Simulation summary

When the reaction SiMe3(NMe2) → SiMe3* + NMe2* (SiMe3(NMe2) = (dimethylamino)trimethylsilane) on Ru(0001) with 1 ML of H in fcc hollow sites (1.01 nm² cell) is calculated with r2SCAN+rVV10, the Bader charge of the reacting Ru atom at the transition state is 0.41 e, the Bader charge of the reacting Si atom at the transition state is 2.78 e and the Bader charge of the reacting N atom at the transition state is -1.02 e.
We ran r2SCAN+rVV10 on the reaction Ru(tmm)(CO)3 → Ru(tmm)(CO)2* + CO* (Ru(tmm)(CO)3 = tricarbonyl(trimethylenemethane)ruthenium) at a full inhibitor layer of acetylacetone (enol) (bound by Hacac → C5H7O2* + ½ H2; 2.7 per nm²), less one molecule per cell, on bare Cu(111) (1.48 nm² cell) (remark: an unconfirmed saddle; the inhibitors move aside, over an unknown barrier) and found that its Bader charge of the reacting Ru atom at the transition state is 0.61 e and its Bader charge of the reacting C atom at the transition state is 0.73 e.
We ran r2SCAN+rVV10 on the reaction O-H* + RuO4 → O-RuO3(OH)* at a full inhibitor layer of butanoic acid (bound by nPrCOOH + OH* → C4H7O2* + H2O; 3.4 per nm²), less one molecule per cell, on amorphous SiO2 with 4.1 OH per nm² (1.45 nm² cell) (remark: one patch of a glass that a learned potential made; the slab has a lower form) and found that its Bader charge of the reacting Ru atom at the transition state is 2.47 e.